Computed values

hybrid DFT (HSE06) run on Mn1 O6 Pd2(0001) surface (P3̄1m), outermost layer 3 O, subsurface MnPd₂, from the bulk band edges finished: electron affinity χ = 6.3 eV
hybrid DFT (HSE06) run on β-Si3N4 (P63/m), C on Si's site next to P on Si's site finished: ε(0/1+) − Ev = 3.06 eV, Ec − ε(0/1+) = 2.71 eV, ε(1-/0) − Ev = 3.82 eV, Ec − ε(1-/0) = 1.96 eV, ε(3-/1-) − Ev = 4.58 eV, Ec − ε(3-/1-) = 1.20 eV